First-principles data

With r²SCAN, we obtain for the point defect B_Al in rhombohedral lanthanum aluminium oxide (R-3c, no. 167) (remark: this charge state isn't settled) a nearest-neighbor B-O distance (charge state 0) of 1.39 angstrom and a magnitude of the B displacement from its lattice site for defect charge 0 of 0.89 angstrom.